Simulation summary

| formula | symmetry | system | functional | remark | result |
|---|---|---|---|---|---|
| scheelite-type ZrGeO4 | - | point defect Cd_Zr, substituted fraction x = 1/4 | AM05 | - | total magnetic moment per cell 2 μ_B; highest spin moment of any atom 0.206 μ_B |
| Ag2 Si1 Te4 Zn1 | I-4, tetragonal | point defect Sb_Si, doped with 20% antimony | PBEsol+U | doubtful | total magnetic moment per cell 0.241 μ_B; highest spin moment of any atom 0.023 μ_B |
| Ni8 Ru1 | I4/mmm, tetragonal | neutral point defect Ru_Ni (next to 11 Ni and 1 Ru), supercell of 27 atoms | r2SCAN meta-GGA | doubtful | total magnetic moment per cell 23.27 μ_B |
| Al1 Ga1 S1 Te1 | P3m1, trigonal | point defect Bi_Te, substituted fraction x = 1/9 | r2SCAN+rVV10 | doubtful: the moment doesn't fit the electron count, so bands are partly filled on this k-mesh | total magnetic moment per cell 0.556 μ_B; highest spin moment of any atom 0.101 μ_B |
| Al1 In1 Se3 | Cc, monoclinic | point defect Ge_In, substituted fraction x = 1/6 | r2SCAN+D3(BJ) | - | total magnetic moment per cell 0.926 μ_B; highest spin moment of any atom 0.179 μ_B |
| Al6 C3 N2 | R-3m, rhombohedral | point defect Si_Al (next to 1 C and 3 N), substituted fraction x = 1/24 | HSE06 hybrid DFT | doubtful | total magnetic moment per cell 0.500 μ_B; highest spin moment of any atom 0.017 μ_B |
| ilmenite-type CaSnO3 | - | point defect Co_Ca, substituted fraction x = 1/8 | optB88-vdW | - | total magnetic moment per cell 3.005 μ_B; highest spin moment of any atom 2.572 μ_B |
| Ba1 O6 V2 | C222, orthorhombic | point defect P_O (site 1 of 5), substituted fraction x = 1/18 | PBEsol+U | - | total magnetic moment per cell 1 μ_B; highest spin moment of any atom 0.350 μ_B |
| Ni3V2O8 | Cmce | Co substituting for V, 1 in 4 | r2SCAN meta-GGA | - | total magnetic moment per cell 16 μ_B; highest spin moment of any atom 2.861 μ_B |
| Cu2PtC6N8H6 | P-3m1 | Zn substituting for Cu, 1 in 6 | rVV10 | doubtful: the cell isn't fully relaxed | total magnetic moment per cell 1 μ_B; highest spin moment of any atom 0.134 μ_B |
| Al2B4N5As | R3 | neutral B interstitial, 48-atom cell | DFT-LDA | - | total magnetic moment per cell 1 μ_B; highest spin moment of any atom 0.140 μ_B |
| Al2 As5 B1 In2 | R3m, rhombohedral | neutral point defect v_In (site 1 of 2), supercell of 40 atoms | DFT (PBEsol) | doubtful: the moment doesn't fit the electron count, so bands are partly filled on this k-mesh | total magnetic moment per cell 0.557 μ_B; highest spin moment of any atom 0.081 μ_B |
| WO3 | P4/nmm | Si substituting for W, 1 in 8 | SCAN+rVV10 | - | total magnetic moment per cell 1.98 μ_B; highest spin moment of any atom 1.014 μ_B |
| spinel CdCr2S4 | - | point defect P_S, doped with 12.5% phosphorus | DFT-LDA | - | total magnetic moment per cell 11 μ_B; highest spin moment of any atom 2.681 μ_B |
| Cl5 Fe1 Tl3 | Fmmm, orthorhombic | point defect Mn_Tl (9-fold site), substituted fraction x = 1/12 | r2SCAN meta-GGA | - | total magnetic moment per cell 20 μ_B; highest spin moment of any atom 4.426 μ_B |
| Al2 Ca2 O5 | Ima2, orthorhombic | point defect Rh_Al (4-fold site), substituted fraction x = 1/8 | r2SCAN+D3(BJ)-ATM | - | total magnetic moment per cell 2 μ_B; highest spin moment of any atom 1.119 μ_B |
| NaLaHf2O6 | Imm2 | Sb substituting for Hf, 1 in 8 | DD-PBE0 | doubtful | total magnetic moment per cell 0.500 μ_B; highest spin moment of any atom 0.111 μ_B |
| Cl6 Re1 Tl2 | Fm-3m, cubic | point defect O_Cl, substituted fraction x = 1/24 | TASK | not the ground state | total magnetic moment per cell 9.008 μ_B; highest spin moment of any atom 2.720 μ_B |
| Al2 Ca1 O4 | P21/m, monoclinic | point defect Sn_Al (site 1 of 2), substituted fraction x = 1/8 | DFT-LDA | - | total magnetic moment per cell 0.967 μ_B; highest spin moment of any atom 0.559 μ_B |
| As5 B4 Ga1 | Cm, monoclinic | point defect Zn_Ga, substituted fraction x = 1/5 | DFT-LDA | doubtful: the moment doesn't fit the electron count, so bands are partly filled on this k-mesh | total magnetic moment per cell 0.596 μ_B; highest spin moment of any atom 0.132 μ_B |
| ordered MgSe0.25Te0.75 | R3m, rhombohedral | point defect Bi_Se, substituted fraction x = 1/4 | r2SCAN+D3(BJ) | - | total magnetic moment per cell 1 μ_B; highest spin moment of any atom 0.450 μ_B |
| hexagonal BaTiO3 | - | point defect Cr_Ti (site 1 of 2), substituted fraction x = 1/6 | WC | - | total magnetic moment per cell 2 μ_B; highest spin moment of any atom 1.832 μ_B |
| B1 Ga1 P2 | P-4m2, tetragonal | neutral point defect H_i, supercell of 32 atoms | mBJ | - | total magnetic moment per cell 1 μ_B; highest spin moment of any atom 0.330 μ_B |
| kesterite-type Cu2ZnGeS4 | - | point defect Ta_Ge, substituted fraction x = 1/4 | r2SCAN meta-GGA | - | total magnetic moment per cell 0.999 μ_B; highest spin moment of any atom 0.644 μ_B |